{"formula": "reaction Cu(C2H4)* → Cu* + C2H4* on Al/Cu-terminated θ-CuAl2(101)", "xc": "optB88-vdW//rev-vdW-DF2", "remark": "the same calculation in rev-vdW-DF2 missed its lab check", "activation energy (E_a) relative to the adsorbed reactant state [eV]": 0.48}
{"formula": "elementary step Co(CO)4* → Co(CO)3* + CO* over the Si termination of CoSi2(111) in the presence of preadsorbed iodine (5.4 atoms/nm²)", "case": "slab cell with a surface area of 1.12 nm²", "xc": "r2SCAN+rVV10//rev-vdW-DF2", "remark": "the same calculation in rev-vdW-DF2 missed its lab check on clean surfaces' barriers; the barrier may be too high, as the path starts above the reactants' lowest state", "activation energy (E_a) relative to the adsorbed reactant state [eV]": 0.33, "E_TS relative to the gas-phase reactant [eV]": -1.18}